DFT results

tetragonal BaBiF6 (space group P4_2/mcm) | r2SCAN | mean Bader basin volume (Ba): 25.2 Å³ | mean Bader basin volume (Bi): 14.6 Å³ | mean Bader basin volume (F): 17.2 Å³
cubic Laves phase TaBe2 | r2SCAN | mean Bader basin volume (Ta): 17.6 Å³ | mean Bader basin volume (Be): 8.4 Å³
monoclinic ZrVSe4 (space group C2/m) | r2SCAN+rVV10 | mean Bader basin volume (Zr): 13.0 Å³ | mean Bader basin volume (V): 10.2 Å³ | mean Bader basin volume (Se): 28.8 Å³
tetragonal Sr15Ca4Mg (space group P4/mmm) | r2SCAN | mean Bader basin volume (Sr): 42.7 Å³ | mean Bader basin volume (Ca): 79.6 Å³ | mean Bader basin volume (Mg): 75.3 Å³
hexagonal BaCu2Zn3 (space group P6/mmm) | r2SCAN | mean Bader basin volume (Ba): 25.2 Å³ | mean Bader basin volume (Cu): 16.4 Å³ | mean Bader basin volume (Zn): 17.7 Å³
monoclinic C4H14N2O10Te2V2 (space group P2_1/c) | r2SCAN+U+rVV10 | mean Bader basin volume (N): 13.0 Å³ | mean Bader basin volume (H): 4.4 Å³ | mean Bader basin volume (V): 7.2 Å³ | mean Bader basin volume (C): 8.2 Å³ | mean Bader basin volume (O): 15.6 Å³ | mean Bader basin volume (Te): 17.6 Å³
TiNb3C4 (space group Cmmm) | r2SCAN | mean Bader basin volume (Ti): 8.0 Å³ | mean Bader basin volume (Nb): 10.7 Å³ | mean Bader basin volume (C): 11.9 Å³
cubic SrCa2F (space group Fd-3m) | r2SCAN+rVV10 | mean Bader basin volume (Sr): 32.5 Å³ | mean Bader basin volume (Ca): 48.6 Å³ | mean Bader basin volume (F): 15.8 Å³
K4PbU3O12 (space group Im-3m) | r2SCAN | mean Bader basin volume (K): 19.3 Å³ | mean Bader basin volume (Pb): 20.1 Å³ | mean Bader basin volume (U): 14.3 Å³ | mean Bader basin volume (O): 15.9 Å³
Ca3NiAl3Si2 (space group P-62m) | r2SCAN | mean Bader basin volume (Ca): 13.3 Å³ | mean Bader basin volume (Ni): 24.6 Å³ | mean Bader basin volume (Al): 15.4 Å³ | mean Bader basin volume (Si): 32.5 Å³
monoclinic Y2Pd2Si (space group C2/c) | r2SCAN | mean Bader basin volume (Y): 15.6 Å³ | mean Bader basin volume (Pd): 22.9 Å³ | mean Bader basin volume (Si): 22.5 Å³
TlAsH2Cl8 (space group P-1) | r2SCAN+rVV10 | mean Bader basin volume (Tl): 17.7 Å³ | mean Bader basin volume (As): 14.0 Å³ | mean Bader basin volume (H): 2.6 Å³ | mean Bader basin volume (Cl): 30.5 Å³
orthorhombic Ca2LaNi (space group Amm2) | r2SCAN | mean Bader basin volume (Ca): 25.1 Å³ | mean Bader basin volume (La): 31.4 Å³ | mean Bader basin volume (Ni): 33.5 Å³
orthorhombic VFeGe (space group Ima2) | r2SCAN | mean Bader basin volume (V): 10.6 Å³ | mean Bader basin volume (Fe): 12.3 Å³ | mean Bader basin volume (Ge): 16.8 Å³
Ca2NiIr3 (space group R-3m) | r2SCAN | mean Bader basin volume (Ca): 12.1 Å³ | mean Bader basin volume (Ni): 13.9 Å³ | mean Bader basin volume (Ir): 21.4 Å³
dehydroxylated pyrophyllite (Al2Si4O11) (space group P-1) | r2SCAN+rVV10 | mean Bader basin volume (Al): 3.3 Å³ | mean Bader basin volume (Si): 2.7 Å³ | mean Bader basin volume (O): 17.4 Å³
orthorhombic Sr2MnSb2 (space group Pnma) | r2SCAN+rVV10 | mean Bader basin volume (Sr): 21.3 Å³ | mean Bader basin volume (Mn): 17.1 Å³ | mean Bader basin volume (Sb): 49.8 Å³
monoclinic La3RhC4 (space group C2/m) | r2SCAN | mean Bader basin volume (La): 22.1 Å³ | mean Bader basin volume (Rh): 21.2 Å³ | mean Bader basin volume (C): 13.8 Å³
monoclinic Cu2InAlSe2S2 (space group C2) | r2SCAN | mean Bader basin volume (Cu): 14.8 Å³ | mean Bader basin volume (In): 19.4 Å³ | mean Bader basin volume (Al): 5.9 Å³ | mean Bader basin volume (Se): 30.8 Å³ | mean Bader basin volume (S): 27.1 Å³
triclinic KBa2MnCl8 (space group P-1) | r2SCAN+U+rVV10 | mean Bader basin volume (K): 23.1 Å³ | mean Bader basin volume (Ba): 26.4 Å³ | mean Bader basin volume (Mn): 9.5 Å³ | mean Bader basin volume (Cl): 30.5 Å³
monoclinic C14H16CdCl4N2 (space group P2_1/c) | r2SCAN+rVV10 | mean Bader basin volume (N): 13.2 Å³ | mean Bader basin volume (H): 5.1 Å³ | mean Bader basin volume (Cd): 15.5 Å³ | mean Bader basin volume (C): 11.3 Å³ | mean Bader basin volume (Cl): 30.8 Å³
tetragonal CaTiNi2 (space group P4/mmm) | r2SCAN | mean Bader basin volume (Ca): 13.8 Å³ | mean Bader basin volume (Ti): 10.2 Å³ | mean Bader basin volume (Ni): 20.5 Å³
Sc2Mg3Co2 (space group Cmmm) | r2SCAN | mean Bader basin volume (Sc): 12.4 Å³ | mean Bader basin volume (Mg): 20.9 Å³ | mean Bader basin volume (Co): 24.1 Å³
Nb5Pd4P4 (space group I4/m) | r2SCAN | mean Bader basin volume (Nb): 14.2 Å³ | mean Bader basin volume (Pd): 15.6 Å³ | mean Bader basin volume (P): 15.6 Å³
Ca3Pd4As4 (space group Pmmm) | r2SCAN | mean Bader basin volume (Ca): 13.8 Å³ | mean Bader basin volume (Pd): 21.6 Å³ | mean Bader basin volume (As): 23.2 Å³
tetragonal LaAsTe (space group P4/nmm) | r2SCAN+rVV10 | mean Bader basin volume (La): 21.5 Å³ | mean Bader basin volume (As): 26.8 Å³ | mean Bader basin volume (Te): 36.4 Å³
WSb2O6 (space group P-1) | r2SCAN | mean Bader basin volume (W): 8.9 Å³ | mean Bader basin volume (Sb): 19.1 Å³ | mean Bader basin volume (O): 13.6 Å³
hexagonal EuPd2Pt3 (space group P6/mmm) | r2SCAN | mean Bader basin volume (Eu): 18.2 Å³ | mean Bader basin volume (Pd): 16.3 Å³ | mean Bader basin volume (Pt): 19.6 Å³
orthorhombic SrLaGa3O7 (space group Cmm2) | r2SCAN | mean Bader basin volume (Sr): 17.4 Å³ | mean Bader basin volume (La): 19.0 Å³ | mean Bader basin volume (Ga): 9.0 Å³ | mean Bader basin volume (O): 15.7 Å³
orthorhombic Ni2RuRh3 (space group Fddd) | r2SCAN | mean Bader basin volume (Ni): 10.4 Å³ | mean Bader basin volume (Ru): 13.6 Å³ | mean Bader basin volume (Rh): 14.0 Å³
TiVRh2 (space group Amm2) | r2SCAN | mean Bader basin volume (Ti): 9.3 Å³ | mean Bader basin volume (V): 10.1 Å³ | mean Bader basin volume (Rh): 18.6 Å³
monoclinic TlSrZnBr5 (space group C2/c) | r2SCAN+rVV10 | mean Bader basin volume (Tl): 34.6 Å³ | mean Bader basin volume (Sr): 19.5 Å³ | mean Bader basin volume (Zn): 13.9 Å³ | mean Bader basin volume (Br): 41.9 Å³